* AsO₃Sc in R3m: LDA bulk elastic modulus 100 GPa
* YTeO in Cmce: HSE (remark: doubtful: it includes the strain energy of another functional's geometry) ΔHf -2.4 eV atom⁻¹
* FePd3 in R-3m, (11-20) surface, 5.4 Å film: r²SCAN electronic density of states near the Fermi level (within about 0.2 eV) 0.887 states/eV per atom, spin polarisation near the Fermi level -51.23 %, maximum site-projected spin moment 3.431 μB
* Zr4O in Pm-3m, neutral O vacancy, 40-atom cell, O-rich: AM05 (remark: doubtful: it includes the strain energy of another functional's geometry) defect formation energy 6.2 eV
* BaMgO₅Y₂ in Immm: HSE12 me* 0.70 m_0
* antifluorite lithia, Sc_Li defect, 1 out of 32: WC ΔE_sub 3.7 eV
* Mg₃Ru(100) in I4/mmm, 10.2 Å thick film: r²SCAN average distance from each atom to its closest neighbor 2.735 Å, minimum nearest-neighbour distance 2.556 Å
* Mo₂S₈SnV in Imm2: r²SCAN net magnetic moment μ 0.1 μB per atom